Crystal	Case	Theory	Remark	Relative contribution of the named vibration to the band [%]
SiO2 (amorphous, surface OH: 4.1 nm⁻²)	band of the Hf-O stretch of OH bonded to Hf (one mode per cell) at the reacting site after the step (O)2Hf(NEtMe)2* + H2O → (O)2Hf(NEtMe)(OH)* + HNEtMe (earlier: Hf(NEtMe)4 binds at O-H and loses NEtMe as HNEtMe, then the grafted group loses NEtMe as HNEtMe to another O-H), A_cell = 1.5 nm²	r²SCAN+rVV10	one small patch, and a learned potential made the glass; the product may have lower forms; less sure, as it couples to atoms that were held	77